According to DFT (PBEsol), HfNbCoSi2 in C2/m, monoclinic has a compression modulus of 197 GPa.
According to DFT (PBEsol), Mg2Rh in Cmcm, orthorhombic has a Debye temperature (elastic) of 381.8 K.
At the HSE06 hybrid DFT level, the (010) surface of YPd6Zn5 in Cmmm (12.3 Å film) shows a vacuum work function of 4.21 eV.
According to HISS, the (110) surface of CaC4O4 in I41/amd, tetragonal (9.7 Å film) has a calculated band-gap energy of 5.79 eV.
According to HISS, the (110) surface of Ag9Cu in P4/m, tetragonal (4.5 Å film) (remark: doubtful: the k-mesh, or the interpolation on it, may be too coarse) has a vacuum work function of 3.96 eV.
At the r2SCAN meta-GGA level, Au3Zn2Cu6 in C2/m, monoclinic shows a formation enthalpy of -0.10 eV per atom.
According to r2SCAN meta-GGA, RbNbCl6 in R-3m, rhombohedral has a volume per atom of 29.3 Å³ per atom.
At the r2SCAN meta-GGA level, a neutral missing magnesium atom in RbMgBi in P4/nmm, tetragonal (24-atom cell, from the pure elements) shows an E_f of 2.28 eV.
According to OFR2, In substituting for Al in SrNi3Al2 in P6/mmm (1 in 12) has an electronic DOS in a window of about ±0.4 eV centered on the Fermi energy of 0.457 states/eV per atom.
According to r2SCAN+D3(BJ), a two-dimensional (2D) nanosheet of Sb3AsSe6 in P21/m, monoclinic (1 layer) has a formation enthalpy of -0.14 eV per atom.
At the r2SCAN+rVV10 level, ScBi3Se4TeS in Cm, monoclinic shows an average distance from Bi to its 6 nearest neighbors of 2.986 Å and an average distance from Sc to its 6 nearest neighbors of 2.797 Å.
According to r2SCAN meta-GGA, the (001) surface of AgS2 in Pa-3, cubic (12.2 Å film) has a mean nearest-neighbour (NN) spacing of 2.212 Å, a slab thickness between the outermost nuclei of 10.47 Å and a shortest interatomic contact of 2.005 Å.
According to HSE06 hybrid DFT, Hf2MnIr in Fm-3m (remark: doubtful) has an electronic DOS in a window of about ±0.4 eV centered on the Fermi energy of 0.113 states/eV per atom.
According to HSE06 hybrid DFT, the (11-20) surface of Pt2NiAg in R-3m, rhombohedral (4.1 Å film) has a vacuum work function of 4.46 eV.
According to DFT (PBEsol), MgZn4S4Se in Imm2, orthorhombic has a compression modulus of 71 GPa.
At the PET-MAD-S 1.6 (machine-learned potential) level, ScPtAgIn in F-43m, cubic shows a compression modulus of 119 GPa.
According to DFT-LDA, HfZrSbAs in P63mc has an electronic DOS in a window of about ±0.4 eV centered on the Fermi energy of 0.317 states/eV per atom.
At the r2SCAN meta-GGA level, the (10-10) surface of MgZnSSe in P63mc, hexagonal (3.5 Å film) shows a surface energy σ of 0.41 J/m2.
At the HSE06 hybrid DFT level, SrMgAg in P4/nmm, tetragonal shows a calculated band-gap energy of 0.00 eV.
At the HSE06+D3(BJ) level, a sheet of MoVS3Se in Cm (1 layer) (remark: doubtful) shows a vacuum work function of 6.08 eV.
At the HSE06 hybrid DFT level, a neutral Li interstitial in Sc2FeS4 in I41/amd (28-atom cell, from the pure elements) (remark: doubtful: it includes the strain energy of another functional's geometry) shows an E_f of -0.75 eV.
According to r2SCAN meta-GGA, the (010) surface of Sc3Mn2PdGe3 in Amm2 (16.9 Å film) (remark: not the ground state; doubtful) has a surface energy σ of 1.73 J/m2.
According to DFT (PBEsol), IrPt2Sn4 in R-3m, rhombohedral has an elastic constant C33 of 220.8 GPa, an elastic constant C44 of 50.76 GPa, a Poisson's ratio (Voigt–Reuss–Hill average) of 0.352, an aggregate compressional wave velocity VP of 3.959 km/s, a polycrystalline shear wave velocity of 1.891 km/s and a Debye temperature (elastic) of 230.4 K.
At the HSE06 hybrid DFT level, Cs2CuAgCrTe4 in Cm shows a calculated band-gap energy of 0.00 eV.
At the PET-OMat-S (machine-learned potential) level, the (100) surface of Ta3Pd in Cmmm (3.4 Å film) shows a surface energy σ of 2.45 J/m2.
According to HSE06 hybrid DFT, the (110) surface of NbRhCoGa in F-43m (10.7 Å film) (remark: doubtful) has a vacuum work function of 4.61 eV.
According to r2SCAN meta-GGA, neutral antisite lanthanum on the scandium sublattice in La2Sc2Ge2N in I4/mmm, tetragonal (35-atom cell) has an average outward movement of the atoms coordinating the defect site of 0.195 Å and a maximum host-atom displacement Δr_max of 0.196 Å.
At the DFT-LDA level, a palladium atom occupying an indium lattice site (3-fold site) in In3Se4 in R-3m, rhombohedral (1 in 12) (remark: doubtful: it includes the strain energy of another functional's geometry) shows a substitution energy of 0.92 eV.
According to HSEsol, the (001) surface of RhSb in Pnma, orthorhombic (12.6 Å film) has a calculated band-gap energy of 0.00 eV.
At the HSE06 hybrid DFT level, the (001) surface of Sc2ZrN3 in Immm, orthorhombic (9.5 Å film) shows an electronic DOS in a window of about ±0.2 eV centered on the Fermi energy of 0.271 states/eV per atom.
According to r2SCAN meta-GGA, the (110) surface of LaYCu2 in Fm-3m, cubic (9.9 Å film) has a calculated band-gap energy of 0.00 eV.
At the MACE-MPA-0 (machine-learned potential) level, Ba4Mn3NiAs4N2 in P1, triclinic shows a formation enthalpy of -0.73 eV per atom.